Ti₂Al₅Ge [P4̄m2] by r2SCAN meta-GGA => formation energy -0.42 eV per atom
Na4Sb2O5 [P1] by r2SCAN meta-GGA => formation energy -1.62 eV per atom
Pt2Cu [Pnma] by r2SCAN+rVV10 => formation energy -0.14 eV per atom
Bi₂Te [P3̄m1] by r2SCAN+D4 => formation energy -0.15 eV per atom